Computed values

Calculations on an extra Mo atom in amorphous W50Si20N30 (relaxed from the largest voids, mean over sites) with r²SCAN (remark: this method missed its lab check; a learned potential made the glass; the glass settled further at some sites; some hops end in hardly any well; single hops understate the barrier to diffusion) yield a min Em (single hop) of 1.52 eV and a saddle-point solution energy of the lowest-barrier hop vs. bulk Mo of 1.90 eV. Calculations on an added Mo atom in a-Ta50N32O18 (initially placed in the largest voids and relaxed, averaged over sites) with r²SCAN (remark: this method missed its lab check; a learned potential made the glass; some hops end in hardly any well; a lower path may be missing; the glass settled further at some sites; single hops understate the barrier to diffusion) yield a min Em (single hop) of 1.52 eV and a saddle-point solution energy of the lowest-barrier hop vs. bulk Mo of 2.58 eV.